First-principles data

MACE-MPA-0+D3(BJ) (machine-learned potential) gives Ga6SbAs5 (space group P3m1) a bulk modulus K of 70 GPa.

DFT (PBE) gives NbSiC2 (space group R3m) a volume per atom of 12.6 Å³ per atom.

PET-MAD-S 1.6 (machine-learned potential) gives SnGeO4 (space group Cmmm) (remark: without LO-TO splitting) a maximum zone-center phonon frequency (no LO-TO splitting) of 803 cm^-1.

PET-OMat-S (machine-learned potential) predicts that Pd2Y2SiTe (space group R3m) has a bulk modulus K of 79 GPa.

In the lab, Ni2Si (Pnma) shows a formation enthalpy of -33.5 kcal/mol (298 K). BLYP gives δ-dinickel silicide (remark: doubtful: it includes the strain energy of another functional's geometry) a formation enthalpy of -0.32 eV/atom.

DFT-LDA gives 3R-MoSe2 (space group R3m) (+2% biaxial strain in the (0001) plane, other dimensions held) a strain energy of 10.56 meV per atom and an average in-plane stress (tensile positive) of 4.513 GPa.

MACE-MPA-0 (machine-learned potential) predicts that Ti2ZrHfO8 (space group Pm) (-1.5% uniaxial strain parallel to [010]) has a volume per atom of 11.1 Å³ per atom.

DFT (PBEsol) gives SnHfO4 (space group Cmmm) (+1.6% biaxial strain parallel to (001)) a first-shell Sn bond distance (max.) of 2.107 Å and a (001) out-of-plane strain of -0.977 %.

PET-OMAD-S (machine-learned potential) gives AlGa2InSb4 (space group Pmm2) (-1.5% uniaxial deformation along [100], cell otherwise fixed) a strain energy of 1.823 meV per atom and an applied uniaxial stress (σ > 0 for tension) of -1.289 GPa.

LAK predicts that SnSi7 (space group Amm2) (-1% biaxial strain parallel to (001)) has a strain energy of 2.417 meV per atom and an average in-plane stress (tensile positive) of -1.704 GPa.

Experiment gives GaP (zincblende, F-43m) a density of 4138 kg/m³ (298 K). DFT (PBE) predicts that rock-salt gallium phosphide (space group Fm-3m) has a ρ of 4.870 g/cm^3, a mean nearest-neighbor separation of 2.580 Å, a lattice parameter a of 5.159 Å and a smallest separation between any gallium atom and another atom of 2.580 Å.

SevenNet-l3i5 (machine-learned potential) gives Nb4AsP3 (space group Pmm2) a bulk modulus K of 180 GPa.